Simulation summary

[PBEsol ΔSCF on r2SCAN+rVV10 geometries] bare Ru(0001), surface Ru atom (bonded to H and 9 Ru, and to C of the adsorbate; level with the adsorbate-free surface's top heavy atom; one of 4 alike) beside intact adsorbed HfCp2Me2, coverage 0.99 per nm² (remark: its lab check passed, but had no case like this; partly dissociated, with a bond stretched by over 18%): Ru 3d5/2 core-level binding energy (CLBE, Fermi-level reference, aligned to one measured peak) = 279.77 eV, Ru 3d5/2 binding energy shift relative to the substrate peak = -0.23 eV
[PBEsol ΔSCF on r2SCAN+rVV10 geometries] clean (0001) surface of cobalt, Ru atom (bonded to 7 C, and to Co of the surface) of intact adsorbed tricarbonyl(1,3-cyclohexadiene)ruthenium, adsorbate coverage of 1.19 per nm² (remark: its lab check passed, but had no case like this; its calibration, in a metal, may not carry over; less sure for a transition metal in a compound): Ru 3d5/2 core-level binding energy (CLBE, Fermi-level reference, aligned to one measured peak) = 280.38 eV